First-principles data

Crystal, Symmetry, System, Theory, Remark, Result
CaPd3Bi, Imma, "neutral Bi(Ca), 30-atom cell, from the pure elements", optB88-vdW, doubtful: it includes the strain energy of another functional's geometry, E_form 1.87 eV
YClBr2, C2/m, "sheet, 1 layer", DFT-LDA, doubtful: it includes the strain energy of another functional's geometry, formation energy per atom -2.30 eV per atom